tetragonal BrClLi$_{6}$O$_{2}$ (P4/mmm, No. 123), neutral point defect Cl$_\text{Br}$, 40-atom cell, from the pure elements; rSCAN (remark: doubtful: it includes the strain energy of another functional's geometry); formation energy: -0.53 eV
IrWO5 (Amm2), neutral Ir-on-W antisite, 28-atom cell, from the pure elements; r2SCAN; formation energy: 5.59 eV
trigonal GeSi$_{3}$ (P3m1, No. 156), neutral point defect V$_\text{Si}$ (next to 1 Ge and 3 Si), 72-atom cell, Si-rich; PET-OMat-S (machine-learned potential); formation energy: 3.34 eV
orthorhombic AlCuTa (Amm2, No. 38), neutral point defect V$_\text{Al}$ (next to 2 Al, 4 Cu and 6 Ta), 36-atom cell, from the pure elements; r2SCAN; formation energy: 3.41 eV
orthorhombic strontium tin oxide (SrSnO$_{3}$) (Imma, No. 74), neutral point defect V$_\text{Sr}$, 30-atom cell, from the pure elements; PBEsol; formation energy: 9.29 eV
HfZrC2 (P4/mmm), neutral Zr vacancy, 32-atom cell, from the pure elements; PBEsol; formation energy: 9.37 eV
niningerite (magnesium monosulfide), neutral point defect V$_\text{S}$, 32-atom cell, Mg-rich; LDA (remark: doubtful: it includes the strain energy of another functional's geometry); formation energy: 1.36 eV
A15 Nb3Sn (Pm-3n), neutral Sn vacancy, 32-atom cell, Sn-rich; PET-MAD-S 1.6 (machine-learned potential); formation energy: 4.31 eV
inverse spinel magnesium gallium oxide (Imma, No. 74), neutral point defect V$_\text{O}$ (next to 3 Ga and 1 Mg), 28-atom cell, from the pure elements; PBE (remark: doubtful: it includes the strain energy of another functional's geometry); formation energy: 4.66 eV
1T-platinum ditelluride, neutral point defect V$_\text{Te}$, 27-atom cell, Te-rich; PBE+D3(BJ); formation energy: 2.25 eV
trigonal NNbTa (P31m, No. 157), neutral point defect V$_\text{Ta}$, 27-atom cell, from the pure elements; r2SCAN; formation energy: 2.70 eV
SnSiC2 (P3m1), neutral C vacancy (site 5 of 6), 36-atom cell, from the pure elements; PW91 (remark: doubtful: it includes the strain energy of another functional's geometry); formation energy: 2.57 eV
tetragonal AlIn$_{7}$N$_{8}$ (P$\bar{4}$2m, No. 111), neutral point defect Al$_\text{i}$, 32-atom cell, from the pure elements; PBE; formation energy: 2.03 eV
Sn2Pt2S7Se (P3m1), neutral S interstitial, 36-atom cell, from the pure elements; PBE+D3(BJ); formation energy: 0.91 eV
trigonal BiPdPtSb (P3m1, No. 156), neutral point defect V$_\text{Sb}$, 36-atom cell, from the pure elements; MACE-MPA-0 (machine-learned potential); formation energy: 1.65 eV
zinc-blende indium monoarsenide (F$\bar{4}$3m, No. 216), neutral point defect V$_\text{In}$, 32-atom cell, In-rich; SevenNet-0+D3(BJ) (machine-learned potential); formation energy: 1.61 eV
tetragonal Cl$_{7}$K$_{3}$Mn$_{2}$ (I4/mmm, No. 139), neutral point defect V$_\text{Cl}$ (site 3 of 3), 24-atom cell, from the pure elements; MACE-MPA-0 (machine-learned potential); formation energy: 2.42 eV
C15 CaIr2 (Fd-3m), neutral B interstitial, 24-atom cell, Ca-rich; PBE (remark: doubtful: it includes the strain energy of another functional's geometry); formation energy: 1.76 eV
tetragonal InN$_{4}$Sc$_{3}$ (I4/mmm, No. 139), neutral point defect V$_\text{N}$ (next to 2 In and 4 Sc), 32-atom cell, from the pure elements; MACE-MPA-0+D3(BJ) (machine-learned potential); formation energy: 2.29 eV
monoclinic GeN$_{4}$SiSn (Pm, No. 6), neutral point defect Sn$_\text{Ge}$ (site 1 of 2), 28-atom cell, from the pure elements; PET-MAD-S 1.6+D3(BJ) (machine-learned potential); formation energy: 1.58 eV
orthorhombic Al$_{5}$Cu (Cmmm, No. 65), neutral point defect V$_\text{Cu}$, 36-atom cell, Al-rich; PBEsol; formation energy: 0.77 eV
orthorhombic MoSe$_{8}$TaW$_{2}$ (Pmm2, No. 25), neutral point defect V$_\text{W}$ (site 2 of 2), 24-atom cell, from the pure elements; PBE (remark: doubtful: it includes the strain energy of another functional's geometry); formation energy: 4.22 eV
rhombohedral GST-124 (GeSb$_{2}$Te$_{4}$) (R3m, No. 160), neutral point defect O$_\text{i}$, 28-atom cell, from the pure elements; MACE-MPA-0 (machine-learned potential) (remark: doubtful: it includes the strain energy of another functional's geometry); formation energy: -1.02 eV
tetragonal InN$_{3}$Y$_{2}$ (I4/mmm, No. 139), neutral point defect In$_\text{i}$, 30-atom cell, from the pure elements; RPBE (remark: doubtful: it includes the strain energy of another functional's geometry); formation energy: 9.06 eV
tetragonal Al$_{2}$Cd (I4/mmm, No. 139), neutral point defect Al$_\text{Cd}$, 27-atom cell, Cd-rich; PBEsol (remark: doubtful: it includes the strain energy of another functional's geometry); formation energy: -0.23 eV
tetragonal BaO$_{4}$SrTi (I4mm, No. 107), neutral point defect Ba$_\text{Sr}$, 35-atom cell, from the pure elements; MACE-MPA-0 (machine-learned potential); formation energy: 0.29 eV
Al6PAs2Sb3 (Pm), neutral Al vacancy (site 5 of 6), 48-atom cell, from the pure elements; LAK (remark: doubtful: it includes the strain energy of another functional's geometry); formation energy: 1.99 eV
Cu2GaInO4 (P-3m1), neutral Cu vacancy, 32-atom cell, from the pure elements; PBEsol; formation energy: 1.18 eV
rutile HfO2 (P42/mnm), neutral O vacancy, 24-atom cell, O-rich; PBEsol; formation energy: 7.14 eV
rhombohedral MgSi$_{2}$ (R$\bar{3}$m, No. 166), neutral point defect V$_\text{Mg}$, 48-atom cell, Mg-rich; PBEsol (remark: doubtful); formation energy: 1.18 eV
trigonal Ag$_{3}$AsCa$_{3}$P$_{2}$ (P31m, No. 157), neutral point defect V$_\text{Ag}$, 27-atom cell, from the pure elements; PET-OMAD-S+D3(BJ) (machine-learned potential); formation energy: 0.72 eV
orthorhombic silicon(IV) oxide (SiO$_{2}$) (Ima2, No. 46), neutral point defect V$_\text{O}$ (site 3 of 3), 36-atom cell, Si-rich; r²SCAN+D3(BJ) (remark: doubtful: it includes the strain energy of another functional's geometry); formation energy: 1.31 eV